the study of a defect in DD-RSH-CAM (with r2SCAN's lattice and size correction) predicts that the arsenic vacancy in AsMgNa in P4/nmm, #129 has a deepest defect level from the nearest band edge (DD-RSH-CAM) of 0.62 eV. a hydrogen-like model (on r2SCAN+rVV10's band mass) gives the hydrogen interstitial in Hf5O24Sn7 in P2, #3 (remark: a hydrogen-like estimate) a deepest defect level from the nearest band edge (DD-RSH-CAM) of 0.03 eV and a depth of the hydrogen interstitial donor level below the conduction band edge, from DD-RSH-CAM of 0.03 eV. a hydrogen-like model (on r2SCAN+rVV10's band mass) gives the hydrogen interstitial in Ca3Cd2O5 in Immm, #71 (remark: a hydrogen-like estimate) a deepest defect level from the nearest band edge (DD-RSH-CAM) of 0.02 eV and a depth of the hydrogen interstitial donor level below the conduction band edge, from DD-RSH-CAM of 0.02 eV.